DFT results

| crystal | space group | system | method | remark | result | observed |
|---|---|---|---|---|---|---|
| Na2KTlF6 | Fm-3m | - | PBE+U | - | hole effective mass (harmonic mean over directions) 1.872 mₑ | - |
| rock-salt PbS | - | +2.4% strain along [001], no Poisson relaxation | PW91 | - | hole effective mass (harmonic mean over directions) 0.149 mₑ | unstrained PbS (Fm-3m): hole mass = 0.1 m_e (approximate) |
| Cs₂HgF₄ | I4/mmm | external pressure of 2 GPa | GLLB-SC | - | hole effective mass (harmonic mean over directions) 0.810 mₑ | - |
| Ba₃P₄ | Fdd2 | - | DFT (PBEsol) | - | hole effective mass (harmonic mean over directions) 0.974 mₑ | - |
| YH₂F | P4/mmm | - | DFT (PBEsol) | doubtful | hole effective mass (harmonic mean over directions) 0.684 mₑ | - |
| MgHgZn₂Te₄ | P4̄m2 | uniaxially strained by -1.5% along [100] | r2SCAN meta-GGA | - | hole effective mass (harmonic mean over directions) 0.242 mₑ; energy difference ΔE with respect to the unstrained lattice 1.170 meV/atom; uniaxial stress (tension positive) -0.796 GPa | - |
| ZrGeO4 | Pmn21 | - | WC | - | hole effective mass (harmonic mean over directions) 1.784 mₑ | - |
| TiSiO₄ | Cmmm | - | DFT (PBEsol) | - | hole effective mass (harmonic mean over directions) 1.773 mₑ; Hill-averaged shear modulus GH 149.6 GPa; VRH-averaged elastic modulus E 375.9 GPa; Voigt-Reuss-Hill Poisson ratio ν_VRH 0.256; polycrystalline longitudinal sound velocity 10.36 km s⁻¹ | - |
| Mg₂CdZn₅O₈ | Cm | -1% (001) biaxial strain | DFT (PBEsol) | - | hole effective mass (harmonic mean over directions) 0.678 mₑ; energy difference ΔE with respect to the unstrained lattice 1.285 meV/atom; avg. in-plane stress (+ = tension) -1.543 GPa | - |
| α-quartz SiO2 | P3221 | - | r2SCAN meta-GGA | doubtful | hole effective mass (harmonic mean over directions) 3.248 mₑ | - |
| PbSeO₃ | - | 2D sheet, biaxial in-plane strain ε = +3% | r²SCAN+SOC | - | hole effective mass (harmonic mean over directions) 2.480 mₑ; energy difference ΔE with respect to the unstrained lattice 6.180 meV/atom; mean in-plane stress (σxx + σyy)/2 (negative in compression) 0.792 N/m | - |
| Zn3P2O8 | C2/c | +1.2% uniaxial strain along [001] | DFT (PBE) | doubtful | hole effective mass (harmonic mean over directions) 3.402 mₑ | - |
| PbBi2ZrO6 | Pmm2 | - | r2SCAN meta-GGA | doubtful | hole effective mass (harmonic mean over directions) 1.199 mₑ | - |
| TeI | - | sheet, -0.75% biaxial strain in its plane | PBE+D3 | - | hole effective mass (harmonic mean over directions) 1.152 mₑ | - |
| PbSe₂O₅ | P2₁/c | uniaxially strained by -0.5% along [010] | r²SCAN+rVV10 | - | hole effective mass (harmonic mean over directions) 1.520 mₑ | - |
| MgCd₃S₄ | R3m | +2.4% strain along [0001], no Poisson relaxation | DFT (PBE) | - | hole effective mass (harmonic mean over directions) 0.417 mₑ | - |
| cubic perovskite RbPbBr₃ | - | lattice parameters set to CsPbBr₃ values | BLYP | - | hole effective mass (harmonic mean over directions) 0.172 mₑ | - |
| TaNbSb₂O₁₀ | Pm | - | DFT (PBEsol) | - | hole effective mass (harmonic mean over directions) 1.906 mₑ | - |
| Pb₂ZrSnO₆ | P4mm | - | DFT-LDA | - | hole effective mass (harmonic mean over directions) 0.626 mₑ | - |
| YTaO₄ | P2₁/c | - | AM05 | - | hole effective mass (harmonic mean over directions) 3.512 mₑ | - |
| BaSrSnTiO₆ | Pmm2 | - | DFT-LDA | - | hole effective mass (harmonic mean over directions) 1.043 mₑ | - |
| cinnabar (HgS) | - | -3% (0001) biaxial strain | revPBE+D3(BJ) | - | hole effective mass (harmonic mean over directions) 0.698 mₑ; energy difference ΔE with respect to the unstrained lattice 6.328 meV/atom; avg. in-plane stress (+ = tension) -1.567 GPa | - |
| Ge₂Si | I4̄m2 | +2% biaxial strain in (110), no Poisson relaxation | rev-vdW-DF2 | doubtful: the gap is so narrow that the bands may be inverted | hole effective mass (harmonic mean over directions) 0.042 mₑ | - |
| Sc₅AlN₆ | C2/m | - | r2SCAN meta-GGA | - | hole effective mass (harmonic mean over directions) 0.389 mₑ | - |
| KNaZn₂F₆ | Fm3̄m | - | DFT-LDA | doubtful | hole effective mass (harmonic mean over directions) 1.111 mₑ | - |
| MgTiO₃ | C2/c | - | LAK | doubtful | hole effective mass (harmonic mean over directions) 2.977 mₑ | - |
| KLiTe | P4/nmm | -1.5% (001) biaxial strain | rev-vdW-DF2 | doubtful | hole effective mass (harmonic mean over directions) 0.519 mₑ | - |
| Hg₂Zn₆S₇Se | P3m1 | -1% (112̄0) biaxial strain | DFT (PBE) | - | hole effective mass (harmonic mean over directions) 0.499 mₑ; energy difference ΔE with respect to the unstrained lattice 1.773 meV/atom; avg. in-plane stress (+ = tension) -1.090 GPa | - |
| LaAlO₃ | Imma | uniaxially strained by +2% along [001] | DFT (PBEsol) | doubtful | hole effective mass (harmonic mean over directions) 0.996 mₑ | - |
| SrCaC₂O₆ | Pmc2₁ | +1.5% (001) biaxial strain | r2SCAN meta-GGA | doubtful | hole effective mass (harmonic mean over directions) 3.806 mₑ | - |
| TiSiC2 | P63mc | - | SCAN | doubtful | hole effective mass (harmonic mean over directions) 1.538 mₑ | - |
| Pb₂TiSnO₆ | R3m | lattice parameters set to Pb₂ZrSnO₆ values | PBEsol+U | doubtful | hole effective mass (harmonic mean over directions) 1.720 mₑ | - |